crystal; space group; case; theory; remark; result
Sr2Au2InGa5; C2; -; DFT (LDA); doubtful: it includes the strain energy of another functional's geometry; energy of formation -0.6 eV/atom
trigonal B8N3As4Sb; P3m1, no. 156; -; DFT (r2SCAN); -; energy of formation 0.3 eV/atom
CoAl5; P-62m; -; PBEsol+DMFT; -; "largest lasting moment of a d shell in the paramagnet 0.209 μB; largest instantaneous moment of a d shell 1.402 μB; mass enhancement of the quasiparticles 1.196"
tetragonal Sc4RuCo; P4/mmm, no. 123; -; DFT (PBEsol); -; "lattice constant a 3.148 Å; lattice constant c 11.40 Å; density 4.991 g/cm³; mean distance to the nearest neighbour 2.687 Å; shortest distance from Ru to its first shell of neighbours 2.703 Å; longest distance from Ru to its first shell of neighbours 2.703 Å"
D03 Mn3Si; -; ε_biax = +0.5% in the (001) plane; DFT (PBEsol); doubtful; "orbital moment of the most magnetic element 0.012 μB; energy relative to the unstrained cell 0.429 meV/atom; mean in-plane stress, positive in tension 1.464 GPa"
tetragonal Zr2PdSi2; P4/mbm, no. 127; -; DFT (r2SCAN); -; energy relative to the C2/m structure 27.95 meV/atom
rhombohedral In2Tl2Al3Sb7; R3m, no. 160; -; DFT (PBEsol); -; volume 33 Å³/atom
tetragonal MnFe6Ni7; P4/mmm, no. 123; -; DFT (PBEsol); -; "lattice constant a 2.455 Å; lattice constant c 24.84 Å; density 8.885 g/cm³; mean distance to the nearest neighbour 2.455 Å"
Ni2SSe; I-4m2; -; PET-OMat-S (machine-learned potential); -; energy of formation -0.2 eV/atom
Au8Zn2Cd; C2/m; -; DFT (LDA); -; density of states within about 0.4 eV of the Fermi level 0.263 states/eV per atom
orthorhombic CaVO3; -; P = 2 GPa; DFT (r2SCAN); -; net moment 0.2 μB/atom
Ca8Co; Fm-3m; -; DFT (r2SCAN); -; bulk modulus 19 GPa
triclinic Cu2AlGaSSe3; P1, no. 1; -; hybrid DFT (HSE06); -; "theoretical smallest direct gap 1.988 eV; hole mass (harmonic mean over directions) 0.428 m_e"
orthorhombic SrPbHf2O6; Imm2, no. 44; -; HSE06+BSE; -; "reflectance at 589 nm 17.00 %; refractive index at 589 nm 2.403"
orthorhombic CuIrAl10; Pmmm, no. 47; +2.25% [010]/[001] shear strain; DFT (PBEsol); -; "density of states within about 0.4 eV of the Fermi level 0.339 states/eV per atom; energy relative to the unstrained cell 0.779 meV/atom; shear stress 0.710 GPa"
cubic Pt7Al; Fm-3m, no. 225; -; SG4; -; theoretical band gap 0.0 eV